Calculated properties

With r²SCAN with the RPA's correction, we obtain for BaAu5 in P6/mmm an average vacancy-set energy with RPA correction of 0.79 eV.
Calculations on ErPt in P63/mmc with r²SCAN with the RPA's correction yield an average vacancy-set energy with RPA correction of 2.18 eV.
With r²SCAN with the RPA's correction, we obtain for Co3NiSi8 in Pm-3m an average vacancy-set energy with RPA correction of 1.74 eV.
With r²SCAN with the RPA's correction, we obtain for WPd3 in I4/mmm an average vacancy-set energy with RPA correction of 1.87 eV.
Calculations on HfAl in P4/mmm with r²SCAN with the RPA's correction yield an average vacancy-set energy with RPA correction of 1.85 eV.
Calculations on MoReIr2 in Pmm2 with r²SCAN with the RPA's correction yield an average vacancy-set energy with RPA correction of 3.64 eV.
With r²SCAN with the RPA's correction, we obtain for CuAu2 in I4/mmm an average vacancy-set energy with RPA correction of 1.02 eV.
With r²SCAN with the RPA's correction, we obtain for NbIr in P4/mmm an average vacancy-set energy with RPA correction of 2.58 eV.